Simulation summary

Na3TeCl7 [Cm]
functional: r2SCAN+rVV10
mean Na Bader volume: 10.2 Å3
mean Te Bader volume: 17.4 Å3
mean Cl Bader volume: 34.4 Å3